We ran DFT-r2SCAN on tin lead telluride (SnPbTe2) [P-3m1] ((3,3) superlattice) and found that its average DOS within approximately ±0.4 eV of the Fermi level is 0.144 states/eV per atom. We ran DFT-r2SCAN on MoPt2-type WPt2 and found that its average DOS within approximately ±0.4 eV of the Fermi level is 0.502 states/eV per atom. We ran DFT-r2SCAN on U2BiSbTe2 [P-4m2] ((1,1) superlattice) and found that its net magnetization is 0.94 μ_B/atom. When intermetallic Hf4Pd [I4/mmm] is calculated with vdW-DF-C09, the theoretical E_gap is 0.00 eV. We ran HISS on intermetallic Sc4Cu2ZnAl [R-3m] and found that its V/N is 18.4 Å3/atom. When intermetallic HfZrFeNi [Amm2] is calculated with DFT-HSE06 (remark: doubtful: it includes the strain energy of another functional's geometry), the formation energy is 0.02 eV/atom. When intermetallic FeIr2Co [P4/mmm] is calculated with HISS, the average DOS within approximately ±0.4 eV of the Fermi level is 0.534 states/eV per atom, the spin polarisation of the electronic states near the Fermi level is 0.04 % and the largest atomic spin magnetic moment is 3.530 μB. When cesium nickel sulfide (CsNiS2) [R-3m] is calculated with DFT-r2SCAN, the ρ is 4.845 g/cc, the average nearest-neighbor distance is 2.646 Å, the cell parameter a is 3.647 Å, the c-axis length is 22.82 Å and the mean Ni–neighbor distance (6 nearest neighbors) is 2.399 Å. When intermetallic NbPd2 [Immm] is calculated with WC, the formation energy is -0.46 eV/atom. We ran DFT-PBEsol on intermetallic Ir4GaSn2Pb [P-6m2] ((2,2) superlattice) and found that its formation energy is -0.06 eV/atom. We ran DFT-PBEsol on Gd4BiSbO4 [P4/mmm] ((1,1) superlattice) and found that its formation energy is -2.74 eV/atom. When lithium lutetium palladium silicide (LiLuPdSi) [F-43m] is calculated with DFT-PBEsol (remark: doubtful), the static k value is 25.1. We ran DFT-r2SCAN on CaRhSi [P4/nmm] and found that its average DOS within approximately ±0.4 eV of the Fermi level is 0.490 states/eV per atom. We ran DFT-PBEsol on vanadium aluminum indium carbide (V4AlInC2) [P-6m2] ((1,1) superlattice) and found that its formation energy is -0.50 eV/atom. We ran DFT-r2SCAN on hafnium zirconium indium nitride (HfZrInN) [P2/m] ((1,1) superlattice) and found that its average DOS within approximately ±0.4 eV of the Fermi level is 0.381 states/eV per atom. When Cu2InGaO4 [R-3m] (1 + 1 superlattice) is calculated with DFT-PBEsol (remark: doubtful), the mh* (harmonic average over directions) is 2.695 m0. We ran DFT (LDA) on CdHgS2 [R3m] and found that its V/N is 24.5 Å3/atom. We ran r2SCAN+D3(BJ) on Mo3WTe2S2Se4 [Pm] ((2,2) superlattice) (remark: doubtful) and found that its mh* (harmonic average over directions) is 0.789 m0. When intermetallic Fe6AlGa [Pmmm] ((3,3) superlattice) is calculated with DFT-r2SCAN, the average DOS within approximately ±0.4 eV of the Fermi level is 0.745 states/eV per atom, the spin polarisation of the electronic states near the Fermi level is -52.85 % and the largest atomic spin magnetic moment is 2.541 μB. We ran DFT-r2SCAN on Cr3Fe3N2 [P312] (2 + 2 superlattice) and found that its average DOS within approximately ±0.4 eV of the Fermi level is 0.749 states/eV per atom, its spin polarisation of the electronic states near the Fermi level is -10.23 % and its largest atomic spin magnetic moment is 2.704 μB. We ran SevenNet-0 (machine-learned potential) on potassium scandium indium oxide (K2ScInO4) [P-3m1] ((1,1) superlattice) and found that its compression modulus is 91 GPa. We ran MS-PBEl on SrCaMo2O8 [P-1] (2 + 2 superlattice) (remark: doubtful: it includes the strain energy of another functional's geometry) and found that its formation energy is -2.50 eV/atom. We ran r2SCAN+D3(BJ) on TiBrClI2 [Cmmm] ((2,2) superlattice) and found that its theoretical E_gap is 0.53 eV. When yttrium cobalt ruthenium germanide (Y2Co3RuGe4) [P-4m2] is calculated with DFT-PBEsol, the average DOS within approximately ±0.4 eV of the Fermi level is 0.633 states/eV per atom, the spin polarisation of the electronic states near the Fermi level is 9.84 % and the largest atomic spin magnetic moment is 0.358 μB.